Calculated properties

[r2SCAN+SOC + Boltzmann transport with a constant mean free path] rhodplumsite (Rh3Pb2S2), r2SCAN lattice parameters and atomic positions (remark: the same calculation in r2SCAN missed its lab check): apparent carrier density from the size of the mean Hall coefficient at 295 K = 1.31 ×10²² cm⁻³, Hall mobility at 295 K per nm of mean free path = 2.12 cm²/(V s)
[r2SCAN + Boltzmann transport with a constant mean free path] tetragonal Na3Hg2 in P4_2/mnm, tetragonal, r2SCAN lattice parameters and atomic positions (remark: this method missed its lab check; the bands' parts of the mean Hall coefficient nearly cancel, so unequal scattering could change even its sign; so anisotropic that a polycrystal's value can lie far from the mean): apparent carrier density from the size of the mean Hall coefficient at 295 K = 1.25 ×10²² cm⁻³, Hall mobility at 295 K per nm of mean free path = 1.91 cm²/(V s)
[r2SCAN+SOC + Boltzmann transport with a constant mean free path] hexagonal Ta6Ga5 in P6_3/mmc, hexagonal, r2SCAN lattice parameters and atomic positions (remark: the same calculation in r2SCAN missed its lab check): apparent carrier density from the size of the mean Hall coefficient at 295 K = 0.965 ×10²² cm⁻³, Hall mobility at 295 K per nm of mean free path = 2.83 cm²/(V s)
[LAK + Boltzmann transport with a constant mean free path] filled skutterudite BaOs4Sb12, r2SCAN lattice parameters and atomic positions (remark: the same calculation in r2SCAN missed its lab check): apparent carrier density from the size of the mean Hall coefficient at 295 K = 1.09 ×10²² cm⁻³, Hall mobility at 295 K per nm of mean free path = 1.73 cm²/(V s)
[LAK + Boltzmann transport with a constant mean free path] orthorhombic ScNiGa2 in Cmcm, orthorhombic, crystal structure from r2SCAN, cell edges a, c, b in order of increasing length (remark: the same calculation in r2SCAN missed its lab check): apparent carrier density from the size of the mean Hall coefficient at 295 K = 1.85 ×10²² cm⁻³, Hall mobility at 295 K per nm of mean free path = 2.17 cm²/(V s)
[r2SCAN + Boltzmann transport with a constant mean free path] CaCuIn2 in Cmcm, r2SCAN structure, axes a < c < b (remark: this method missed its lab check): apparent carrier density from the size of the mean Hall coefficient at 295 K = 7.01 ×10²² cm⁻³, Hall mobility at 295 K per nm of mean free path = 0.457 cm²/(V s)
[r2SCAN + Boltzmann transport with a constant mean free path] Lu3Os in Pnma, r2SCAN structure, axes c < a < b (remark: this method missed its lab check): apparent carrier density from the size of the mean Hall coefficient at 295 K = 0.849 ×10²² cm⁻³, Hall mobility at 295 K per nm of mean free path = 2.19 cm²/(V s)
[HSE06 + Boltzmann transport with a constant mean free path] antiperovskite La3AlN in Pm-3m, r2SCAN structure (remark: the same calculation in r2SCAN missed its lab check; without dispersion, so weakly bound layers or chains may lie too far apart): apparent carrier density from the size of the mean Hall coefficient at 295 K = 1.77 ×10²² cm⁻³, Hall mobility at 295 K per nm of mean free path = 1.42 cm²/(V s)
[HSE06 + Boltzmann transport with a constant mean free path] rhombohedral CaIr3Si7 in R-3c, rhombohedral, r2SCAN lattice parameters and atomic positions (remark: the same calculation in r2SCAN missed its lab check): apparent carrier density from the size of the mean Hall coefficient at 295 K = 1.31 ×10²² cm⁻³, Hall mobility at 295 K per nm of mean free path = 1.50 cm²/(V s)
[r2SCAN+SOC + Boltzmann transport with a constant mean free path] orthorhombic Pd2As in Cmc2_1, orthorhombic, crystal structure from r2SCAN, cell edges a, c, b in order of increasing length (remark: the same calculation in r2SCAN missed its lab check): apparent carrier density from the size of the mean Hall coefficient at 295 K = 3.09 ×10²² cm⁻³, Hall mobility at 295 K per nm of mean free path = 0.784 cm²/(V s)
[LAK + Boltzmann transport with a constant mean free path] FeAl6 in Cmcm, r2SCAN structure, axes b < a < c (remark: the same calculation in r2SCAN missed its lab check; so anisotropic that a polycrystal's value can lie far from the mean): apparent carrier density from the size of the mean Hall coefficient at 295 K = 3.33 ×10²² cm⁻³, Hall mobility at 295 K per nm of mean free path = 0.819 cm²/(V s)
[LAK + Boltzmann transport with a constant mean free path] monoclinic ZrTiTe4 in P2/m, monoclinic, relaxed using the r2SCAN functional, b the shortest axis and a the longest (remark: the same calculation in r2SCAN missed its lab check; without dispersion, so weakly bound layers or chains may lie too far apart; so anisotropic that a polycrystal's value can lie far from the mean): apparent carrier density from the size of the mean Hall coefficient at 295 K = 0.166 ×10²² cm⁻³, Hall mobility at 295 K per nm of mean free path = 6.31 cm²/(V s)
[r2SCAN+SOC + Boltzmann transport with a constant mean free path] Li2AuBi in F-43m, r2SCAN structure (remark: the same calculation in r2SCAN missed its lab check; the lattice has imaginary phonons at 295 K in one or more functionals): apparent carrier density from the size of the mean Hall coefficient at 295 K = 0.180 ×10²² cm⁻³, Hall mobility at 295 K per nm of mean free path = 5.17 cm²/(V s)
[PBEsol + Boltzmann transport with a constant mean free path] orthorhombic SrHg2 in Imma, orthorhombic, structure optimized with r2SCAN, axes chosen so that c > b > a (remark: the same calculation in r2SCAN missed its lab check): apparent carrier density from the size of the mean Hall coefficient at 295 K = 6.54 ×10²² cm⁻³, Hall mobility at 295 K per nm of mean free path = 0.556 cm²/(V s)
[r2SCAN+SOC + Boltzmann transport with a constant mean free path] cubic BaIrP in P2_13, cubic, r2SCAN lattice parameters and atomic positions (remark: the same calculation in r2SCAN missed its lab check): apparent carrier density from the size of the mean Hall coefficient at 295 K = 0.686 ×10²² cm⁻³, Hall mobility at 295 K per nm of mean free path = 2.22 cm²/(V s)
[LAK + Boltzmann transport with a constant mean free path] ScPdGa in Pnma, r2SCAN structure, axes b < a < c (remark: the same calculation in r2SCAN missed its lab check; so anisotropic that a polycrystal's value can lie far from the mean): apparent carrier density from the size of the mean Hall coefficient at 295 K = 6.80 ×10²² cm⁻³, Hall mobility at 295 K per nm of mean free path = 0.695 cm²/(V s)
[PBEsol + Boltzmann transport with a constant mean free path] BaCu2Sb2 in P4/nmm, r2SCAN structure (remark: the same calculation in r2SCAN missed its lab check; so anisotropic that a polycrystal's value can lie far from the mean): apparent carrier density from the size of the mean Hall coefficient at 295 K = 1.24 ×10²² cm⁻³, Hall mobility at 295 K per nm of mean free path = 2.57 cm²/(V s)
[r2SCAN + Boltzmann transport with a constant mean free path] MoSi2-type Ti2Zn, r2SCAN lattice parameters and atomic positions (remark: this method missed its lab check): apparent carrier density from the size of the mean Hall coefficient at 295 K = 7.10 ×10²² cm⁻³, Hall mobility at 295 K per nm of mean free path = 0.797 cm²/(V s)
[r2SCAN+SOC + Boltzmann transport with a constant mean free path] orthorhombic BaRh3Pb6 in Cmcm, orthorhombic, geometry optimized at the r²SCAN level, axis convention c < a < b (remark: the same calculation in r2SCAN missed its lab check; the mean Hall coefficient's sign depends on the scattering that is assumed; so anisotropic that a polycrystal's value can lie far from the mean): apparent carrier density from the size of the mean Hall coefficient at 295 K = 1.20 ×10²² cm⁻³, Hall mobility at 295 K per nm of mean free path = 1.76 cm²/(V s)
[PBEsol + Boltzmann transport with a constant mean free path] NbNi3 in Pmmn, r2SCAN structure, axes a < c < b (remark: the same calculation in r2SCAN missed its lab check; so anisotropic that a polycrystal's value can lie far from the mean): apparent carrier density from the size of the mean Hall coefficient at 295 K = 3.53 ×10²² cm⁻³, Hall mobility at 295 K per nm of mean free path = 1.34 cm²/(V s)
[r2SCAN + Boltzmann transport with a constant mean free path] hexagonal CaZn5 in P6/mmm, hexagonal, r2SCAN lattice parameters and atomic positions (remark: this method missed its lab check): apparent carrier density from the size of the mean Hall coefficient at 295 K = 4.78 ×10²² cm⁻³, Hall mobility at 295 K per nm of mean free path = 1.09 cm²/(V s)
[r2SCAN+SOC + Boltzmann transport with a constant mean free path] orthorhombic Lu2NiSn6 in Cmmm, orthorhombic, crystal structure from r2SCAN, cell edges a, c, b in order of increasing length (remark: the same calculation in r2SCAN missed its lab check; so anisotropic that a polycrystal's value can lie far from the mean): apparent carrier density from the size of the mean Hall coefficient at 295 K = 1.56 ×10²² cm⁻³, Hall mobility at 295 K per nm of mean free path = 2.09 cm²/(V s)
[r2SCAN + Boltzmann transport with a constant mean free path] tetragonal titanium beryllide, r2SCAN lattice parameters and atomic positions (remark: this method missed its lab check; so anisotropic that a polycrystal's value can lie far from the mean): apparent carrier density from the size of the mean Hall coefficient at 295 K = 2.15 ×10²² cm⁻³, Hall mobility at 295 K per nm of mean free path = 2.38 cm²/(V s)
[HSE06 + Boltzmann transport with a constant mean free path] cubic RbBi2 in Fd-3m, cubic, r2SCAN lattice parameters and atomic positions (remark: the same calculation in r2SCAN missed its lab check; without dispersion, so weakly bound layers or chains may lie too far apart): apparent carrier density from the size of the mean Hall coefficient at 295 K = 10.9 ×10²² cm⁻³, Hall mobility at 295 K per nm of mean free path = 0.385 cm²/(V s)
[PBEsol + Boltzmann transport with a constant mean free path] tetragonal Ta2Co in I4/mcm, tetragonal, r2SCAN lattice parameters and atomic positions (remark: the same calculation in r2SCAN missed its lab check): apparent carrier density from the size of the mean Hall coefficient at 295 K = 10.8 ×10²² cm⁻³, Hall mobility at 295 K per nm of mean free path = 0.467 cm²/(V s)
[PBEsol + Boltzmann transport with a constant mean free path] monoclinic AgBi6S9 in C2/m, monoclinic, crystal structure from r2SCAN, cell edges b, a, c in order of increasing length (remark: the same calculation in r2SCAN missed its lab check; without dispersion, so weakly bound layers or chains may lie too far apart; so anisotropic that a polycrystal's value can lie far from the mean; numerically unsure, as it hardly conducts in one direction): apparent carrier density from the size of the mean Hall coefficient at 295 K = 0.0570 ×10²² cm⁻³
[PBEsol + Boltzmann transport with a constant mean free path] L12 TaIr3 in Pm-3m, cubic, r2SCAN lattice parameters and atomic positions (remark: the same calculation in r2SCAN missed its lab check): apparent carrier density from the size of the mean Hall coefficient at 295 K = 7.98 ×10²² cm⁻³, Hall mobility at 295 K per nm of mean free path = 0.599 cm²/(V s)
[LAK + Boltzmann transport with a constant mean free path] TiOsP in P-62m, r2SCAN structure (remark: the same calculation in r2SCAN missed its lab check; so anisotropic that a polycrystal's value can lie far from the mean): apparent carrier density from the size of the mean Hall coefficient at 295 K = 1.43 ×10²² cm⁻³, Hall mobility at 295 K per nm of mean free path = 2.78 cm²/(V s)
[LAK + Boltzmann transport with a constant mean free path] rutile osmium dioxide, r2SCAN lattice parameters and atomic positions (remark: the same calculation in r2SCAN missed its lab check): apparent carrier density from the size of the mean Hall coefficient at 295 K = 1.36 ×10²² cm⁻³, Hall mobility at 295 K per nm of mean free path = 2.58 cm²/(V s)
[LAK + Boltzmann transport with a constant mean free path] orthorhombic NbRhP in Pnma, orthorhombic, crystal structure from r2SCAN, cell edges b, a, c in order of increasing length (remark: the same calculation in r2SCAN missed its lab check): apparent carrier density from the size of the mean Hall coefficient at 295 K = 2.22 ×10²² cm⁻³, Hall mobility at 295 K per nm of mean free path = 1.71 cm²/(V s)
[r2SCAN+SOC + Boltzmann transport with a constant mean free path] HfCo2Si2 in I4/mmm, r2SCAN structure (remark: the same calculation in r2SCAN missed its lab check): apparent carrier density from the size of the mean Hall coefficient at 295 K = 23.7 ×10²² cm⁻³, Hall mobility at 295 K per nm of mean free path = 0.204 cm²/(V s)
[HSE06 + Boltzmann transport with a constant mean free path] hexagonal TaReSi in P-62m, hexagonal, r2SCAN lattice parameters and atomic positions (remark: the same calculation in r2SCAN missed its lab check; the mean Hall coefficient's sign depends on the scattering that is assumed; may not be converged): apparent carrier density from the size of the mean Hall coefficient at 295 K = 37.9 ×10²² cm⁻³, Hall mobility at 295 K per nm of mean free path = 0.0942 cm²/(V s)